r²SCAN run on Sr2Ir3AgGa4 [P-4m2] finished: formation energy = -0.54 eV per atom
r²SCAN run on Co3GeSe5 [P2/m] finished: formation energy = -0.31 eV per atom
r²SCAN run on GaZn2Nb [P4/mmm] finished: formation energy = -0.31 eV per atom
r²SCAN run on MgZnSn [P63mc] finished: formation energy = -0.08 eV per atom
r²SCAN run on CuP4I [P21] finished: formation energy = -0.13 eV per atom
r²SCAN run on Ir3HfSc2Ge3 [Amm2] finished: formation energy = -0.99 eV per atom
r2SCAN+U run on NiFr2F5 [P4/mmm] finished: formation energy = -2.52 eV per atom
r²SCAN run on Sn3FeY3 [C2/m] finished: formation energy = -0.65 eV per atom
r²SCAN run on AgMg4Sr [Pmma] finished: formation energy = -0.13 eV per atom
r²SCAN run on Bi2PtHf6 [P-62m] finished: formation energy = -0.45 eV per atom
r²SCAN run on AuCa3Ba [Pm-3m] finished: formation energy = -0.38 eV per atom
r2SCAN+U run on BaYVO4 [Pnma] finished: formation energy = -3.23 eV per atom
r²SCAN run on Ti5In3 [Fmmm] finished: formation energy = -0.20 eV per atom
r2SCAN+U run on Pa4CoO10 [I4/m] finished: formation energy = -3.60 eV per atom
r²SCAN run on ScHfNiRh [F-43m] finished: formation energy = -0.69 eV per atom
r²SCAN run on Ag6Au2Sb [Immm] finished: formation energy = 0.01 eV per atom